Computed values

Zr4NiGa [P4/mcc], at 6 GPa
functional: rev-vdW-DF2
electronic density of states near the Fermi level (within about 0.4 eV): 1.191 states/eV per atom

Zn2Sr2As3 [#12], (001)-plane biaxial strain: -1.2%
functional: N12
E(ε) − E(0): 2.573 meV per atom
⟨σ_∥⟩ (tension positive): -1.341 GPa

PdZrSc2 [#123]
functional: LDA
electronic density of states near the Fermi level (within about 0.2 eV): 1.155 states/eV per atom
Fermi velocity averaged over the Fermi surface: 2.927 10⁵ m/s

ordered AlSe0.5S0.5 [#160]
functional: PBEsol+D3
m_h* (harmonic average over directions): 0.464 mₑ
G_H: 21.73 GPa
polycrystalline Young's modulus (Hill): 54.56 GPa
elastic constant C11: 104.2 GPa
elastic constant C12: 28.26 GPa

In2SnF4 [I4/mmm]
functional: G0W0+BSE
589 nm reflectivity: 24.56 %
RI at 589 nm: 2.965

C2N2O6Se2 [#15]
functional: rVV10
mean atomic volume: 14.1 Å^3/atom

NiAu2Cr [#119], uniaxial strain ∥ [110]: -1.2%
functional: MACE-MPA-0 (machine-learned potential)
mean atomic volume: 15.4 Å^3/atom

HfSeHBr [#160]
functional: vdW-DF2
mean atomic volume: 20.8 Å^3/atom

C20H13Br2Sb [#2]
functional: r²SCAN+D3(BJ)
remark: doubtful
CBM effective mass: 5.35 mₑ

ordered Mg0.5Cd0.5CoNiIn [#115], P = 6 GPa
functional: SevenNet-l3i5 (machine-learned potential)
mean atomic volume: 14.4 Å^3/atom

MoW2S4Te2 [#8]
functional: PET-MAD-S 1.6+D3(BJ) (machine-learned potential)
mean atomic volume: 20.4 Å^3/atom

CuTiSi [#194]
functional: optB86b-vdW
remark: doubtful: it includes the strain energy of another functional's geometry
formation energy: -0.49 eV per atom

Bi2CaLi4 [#166]
functional: HSE06
theoretical E_g (direct): 1.558 eV

Mo7Ti6 [#166]
functional: MACE-MPA-0 (machine-learned potential)
remark: without LO-TO splitting
highest-frequency Γ mode without LO–TO splitting: 259 1/cm

C54 TiGe2 [Fddd], -1.5% uniaxial strain along [010]
functional: r2SCAN
longest center-to-vertex distance in the Ge coordination polyhedron: 2.898 Å
average Poisson strain: 0.126 %

ZnPd2RuSc4 [#166]
functional: PET-OMat-S (machine-learned potential)
elastic constant C44: 44.13 GPa
Poisson's ratio (Voigt–Reuss–Hill average): 0.313
isotropic aggregate V_P: 5.003 km/s
shear sound speed (polycrystalline): 2.609 km/s
Debye temperature (elastic): 332.1 K

AlCdCuS3 [#8]
functional: r2SCAN
formation energy: -0.89 eV per atom

Ni2AuCuCo [#99]
functional: r2SCAN
magnetization M: 0.58 μB/atom

AgCu4Ir [#156], uniaxial strain ∥ [11-20]: +2%
functional: HSE06
theoretical E_gap: 0.00 eV

MnNi12Ag3 [P4/mmm]
functional: HSE12s
remark: doubtful: the cells may be in different spin or electronic states, so their differences needn't come from the stated change
electronic density of states near the Fermi level (within about 0.4 eV): 0.343 states/eV per atom
spin polarisation near the Fermi level: -49.63 %
maximum local spin moment: 4.038 Bohr magnetons

Nb2Y2CSi2 [#12]
functional: OFR2
remark: doubtful: it includes the strain energy of another functional's geometry
formation energy: -0.66 eV per atom

FeMnGe [#59], P = 8 GPa
functional: LDA
electronic density of states near the Fermi level (within about 0.2 eV): 0.721 states/eV per atom
spin polarisation near the Fermi level: -27.65 %
maximum local spin moment: 2.553 Bohr magnetons

α-molybdenum diboride, (11-20)-plane biaxial strain: +1.5%
functional: r²SCAN-L
electronic density of states near the Fermi level (within about 0.2 eV): 0.543 states/eV per atom
Fermi velocity averaged over the Fermi surface: 5.939 10⁵ m/s
E(ε) − E(0): 7.114 meV per atom
⟨σ_∥⟩ (tension positive): 8.895 GPa

Nb4Pb2Ba3O15 [#156]
functional: HSE06
D_calc: 7.119 g/cm3
average nearest-neighbor distance: 2.061 Å
lattice parameter a: 5.754 Å
cell parameter along the c axis: 11.70 Å